Simulation summary

| Crystal | Space group | Case | Theory | Remark | Result |
|---|---|---|---|---|---|
| 2H-SiC | P6_3mc, no. 186 | shear strain of +1.2% between the [11-20] and [1-100] directions | DFT (PBEsol) | - | elastic strain energy 0.915 meV per atom; τ_shear 2.359 GPa |
| Cd2Fe3Si (cadmium iron silicide) | R-3m, no. 166 | (0001) in-plane biaxial strain of +1.6% | DFT-LDA | doubtful | elastic strain energy 5.613 meV per atom |
| CdI2-type NiO2 | - | uniaxial [1-100] strain of -1.6% | SevenNet-0+D3(BJ) (machine-learned potential) | - | elastic strain energy 1.568 meV per atom; σ (uniaxial, tension positive) -3.217 GPa |
| B2PAs | P-4m2, no. 115 | shear strain of +1.5% between the [100] and [001] directions | DFT (PBEsol) | - | elastic strain energy 1.465 meV per atom; τ_shear 2.485 GPa |